Q: What does LDA give for tetragonal AlFe₂Si (P4/mmm) ((100)-plane biaxial strain: -1.2%)?
A: The electronic DOS in a window of about ±0.2 eV centered on the Fermi energy is 0.824 states/eV per atom, the avg. Fermi velocity v_F is 2.946 10⁵ m/s, the strain energy E_s is 3.902 meV per atom and the mean biaxial stress (tension positive) is -5.247 GPa.

Task: estimate the r2SCAN result for tetragonal Al₂NiSrZn (I4mm).
Answer: electronic DOS in a window of about ±0.2 eV centered on the Fermi energy 0.581 states/eV per atom

Q: What does PBEsol give for tetragonal N₅Nb₄ (I4/m) (+0.75% [100] uniaxial strain)?
A: The electronic DOS in a window of about ±0.2 eV centered on the Fermi energy is 0.213 states/eV per atom, the strain energy E_s is 0.992 meV per atom and the axial stress under uniaxial loading (tensile positive) is 3.713 GPa.

Q: What does r2SCAN+SOC give for orthorhombic AsHfP₂Ta₂ (Amm2)?
A: The electronic DOS in a window of about ±0.2 eV centered on the Fermi energy is 0.588 states/eV per atom.

Task: estimate the r2SCAN+D3(BJ)-ATM result for monoclinic Ba₂In₃Mg (Cm) (at 2 GPa).
Answer: electronic DOS in a window of about ±0.2 eV centered on the Fermi energy 0.489 states/eV per atom

Task: estimate the r2SCAN+SOC result for cubic RhRuScZr (F4̄3m).
Answer: electronic DOS in a window of about ±0.2 eV centered on the Fermi energy 0.332 states/eV per atom

Task: estimate the r2SCAN result for monoclinic S₂Sc₃Se₂ (C2/m) ((001)-plane biaxial strain: +3%).
Answer: electronic DOS in a window of about ±0.2 eV centered on the Fermi energy 0.322 states/eV per atom, strain energy E_s 17.39 meV per atom and mean biaxial stress (tension positive) 4.110 GPa

Q: What does LAK give for orthorhombic AgGaScSn (Pmmm)?
A: The electronic DOS in a window of about ±0.2 eV centered on the Fermi energy is 0.345 states/eV per atom and the avg. Fermi velocity v_F is 7.760 10⁵ m/s.

Task: estimate the PBEsol+SOC result for tetragonal CoV₅ (P4/mmm).
Answer: electronic DOS in a window of about ±0.2 eV centered on the Fermi energy 1.120 states/eV per atom

Task: estimate the optB88-vdW result for trigonal AgAuCuIn₂ (P3m1).
Answer: electronic DOS in a window of about ±0.2 eV centered on the Fermi energy 0.281 states/eV per atom

Q: What does HSE06 give for tetragonal CoLaSb₂ (P4/nmm)?
A: The electronic DOS in a window of about ±0.2 eV centered on the Fermi energy is 0.294 states/eV per atom, the spin polarization near the Fermi level is -9.13 % and the maximum site-projected spin moment is 2.013 Bohr magnetons.

Task: estimate the HSE12 result for rhombohedral AlSr₅ (R32) (remark: doubtful: the average over energy may be far from the value at the Fermi level itself, and can even change the other way).
Answer: electronic DOS in a window of about ±0.2 eV centered on the Fermi energy 0.924 states/eV per atom

Q: What does LDA (VWN) give for tetragonal LaSn₂Y (P4/mmm) (at the lattice parameters of LaYAl₂)?
A: The electronic DOS in a window of about ±0.2 eV centered on the Fermi energy is 1.291 states/eV per atom and the avg. Fermi velocity v_F is 3.075 10⁵ m/s.

Task: estimate the vdW-DF-cx result for monoclinic ordered Hf₀.₅Ti₀.₅TaN (Pm).
Answer: electronic DOS in a window of about ±0.2 eV centered on the Fermi energy 0.335 states/eV per atom

Task: estimate the HSE12s result for BaZn3Si (R3m) (on the lattice of BaAu3Si) (remark: doubtful).
Answer: electronic DOS in a window of about ±0.2 eV centered on the Fermi energy 0.507 states/eV per atom

Task: estimate the mBEEF result for L12 AlPt₃ (uniaxial [111] strain of -2.25%, laterally clamped).
Answer: electronic DOS in a window of about ±0.2 eV centered on the Fermi energy 0.545 states/eV per atom, avg. Fermi velocity v_F 4.150 10⁵ m/s, strain energy E_s 11.02 meV per atom and axial stress under uniaxial loading (tensile positive) -11.56 GPa

Q: What does LDA give for cubic CoHfMnRh (F4̄3m)?
A: The electronic DOS in a window of about ±0.2 eV centered on the Fermi energy is 0.511 states/eV per atom, the avg. Fermi velocity v_F is 2.977 10⁵ m/s, the spin polarization near the Fermi level is -36.94 % and the maximum site-projected spin moment is 3.326 Bohr magnetons.

Q: What does r2SCAN give for orthorhombic Ag₄LaZn (Cmmm)?
A: The electronic DOS in a window of about ±0.2 eV centered on the Fermi energy is 0.554 states/eV per atom.

Task: estimate the HSE06 result for MnCo2In (Fm-3m).
Answer: electronic DOS in a window of about ±0.2 eV centered on the Fermi energy 0.240 states/eV per atom, spin polarization near the Fermi level 0.14 % and maximum site-projected spin moment 4.176 Bohr magnetons

Task: estimate the LAK result for rutile MoO₂.
Answer: electronic DOS in a window of about ±0.2 eV centered on the Fermi energy 0.201 states/eV per atom, spin polarization near the Fermi level 100 % and maximum site-projected spin moment 1.892 Bohr magnetons

Q: What does WC give for tetragonal GaNi₂Ti₃ (P4/mmm)?
A: The electronic DOS in a window of about ±0.2 eV centered on the Fermi energy is 1.069 states/eV per atom.

Q: What does PBEsol give for hexagonal AgCu (P6₃/mmc) (at the lattice parameters of SnCu)?
A: The electronic DOS in a window of about ±0.2 eV centered on the Fermi energy is 0.299 states/eV per atom and the avg. Fermi velocity v_F is 8.098 10⁵ m/s.

Q: What does optB86b-vdW give for NbMoCN (R3m) (at 2.5 GPa)?
A: The electronic DOS in a window of about ±0.2 eV centered on the Fermi energy is 0.423 states/eV per atom and the avg. Fermi velocity v_F is 4.862 10⁵ m/s.

Q: What does TM give for triclinic Al₇Ru (P1̄)?
A: The electronic DOS in a window of about ±0.2 eV centered on the Fermi energy is 0.461 states/eV per atom.

Task: estimate the HLE17 result for hexagonal Au₂HgScSi₂ (P6̄m2) ((0001)-plane biaxial strain: +3%).
Answer: electronic DOS in a window of about ±0.2 eV centered on the Fermi energy 0.331 states/eV per atom

Q: What does LAK give for Sr2AgSi (Amm2)?
A: The electronic DOS in a window of about ±0.2 eV centered on the Fermi energy is 0.573 states/eV per atom and the avg. Fermi velocity v_F is 3.399 10⁵ m/s.

Task: estimate the r2SCAN result for tetragonal AgBr₄Cu₂ (I4̄) (at the lattice parameters of AgCu₂I₄).
Answer: electronic DOS in a window of about ±0.2 eV centered on the Fermi energy 1.258 states/eV per atom

Q: What does r2SCAN+rVV10 give for ReTiB2 (Amm2)?
A: The electronic DOS in a window of about ±0.2 eV centered on the Fermi energy is 0.402 states/eV per atom and the avg. Fermi velocity v_F is 4.949 10⁵ m/s.

Q: What does PBEsol give for tetragonal Ag₂YZn₂ (I4/mmm) ((110)-plane biaxial strain: -2.4%)?
A: The electronic DOS in a window of about ±0.2 eV centered on the Fermi energy is 0.538 states/eV per atom, the strain energy E_s is 11.49 meV per atom and the mean biaxial stress (tension positive) is -4.265 GPa.

Task: estimate the revTPSS result for orthorhombic Ge₂Pb₃Sn (Imm2).
Answer: electronic DOS in a window of about ±0.2 eV centered on the Fermi energy 0.218 states/eV per atom

Task: estimate the PBEsol result for orthorhombic CuV₂ (Fmmm) (at the lattice parameters of V₂Pd).
Answer: electronic DOS in a window of about ±0.2 eV centered on the Fermi energy 1.009 states/eV per atom, avg. Fermi velocity v_F 2.909 10⁵ m/s, Drude plasma energy ħω_p averaged over directions 4.796 eV and directionally averaged resistivity–mean free path product 8.471 10⁻¹⁶ Ω m²

Task: estimate the HISS+SOC result for NbWO5 (Amm2) (on the lattice of RuWO5).
Answer: electronic DOS in a window of about ±0.2 eV centered on the Fermi energy 0.186 states/eV per atom